r2SCAN meta-GGA gives a Ga atom (bonded to 4 O; 2.70 Å from the defect) at interstitial H (charge -1; as a hydroxyl; nearest metals Ga at 2.5 Å, Zn at 2.5 Å, Zn at 2.5 Å, Zn at 2.6 Å and Ga at 2.7 Å) in a-GaZnO (Ga:Zn = 2:1) (remark: such values missed their lab check; a learned potential made the glass; metals trap two of the electrons; includes a lasting rearrangement of the glass) a C_Q(⁷¹Ga) of 10.2 MHz and a η_Q of 0.80.